DFT results

crystal & symmetry & measured & theory & result \\
\hline
AuNa3S2 & R-3c, #167 & - & r2SCAN+rVV10 & calculated density 4.02 g cm⁻³; E_hull (compound itself excluded from the hull) -19 meV/atom; energy of cohesion 3.26 eV atom⁻¹ \\
Ba2FeMoO6 (barium ferromolybdate) & P4/mmm, #123 & - & r2SCAN+U & calculated density 6.57 g cm⁻³ \\
tetragonal thallium indium diselenide & I4/mcm, #140 & density 7.18 g/cm³ (tetragonal, single crystal, 293 K) & r2SCAN+rVV10 & calculated density 7.11 g cm⁻³; E_hull (compound itself excluded from the hull) -41 meV/atom; energy of cohesion 3.27 eV atom⁻¹ \\
Fe5V2 & P6/mmm, #191 & - & PBE & calculated density 7.77 g cm⁻³; E_hull (compound itself excluded from the hull) 120 meV/atom; energy of cohesion 5.06 eV atom⁻¹; electronic DOS g(EF) 1.23 per eV per atom \\